Calculated properties

With r2SCAN+rVV10, we obtain for UH4C8O6 in P-1 a closest H–C contact distance of 1.08 Å, a closest C–O contact distance of 1.26 Å, a C–C nearest-neighbor distance of 1.38 Å and a closest U–O contact distance of 1.78 Å. With r2SCAN meta-GGA, we obtain for O8 Pb1 Se2 Zn1 in R-3, No. 148 a closest Se–O contact distance of 1.65 Å, a closest Zn–O contact distance of 2.09 Å and a closest Pb–O contact distance of 2.88 Å.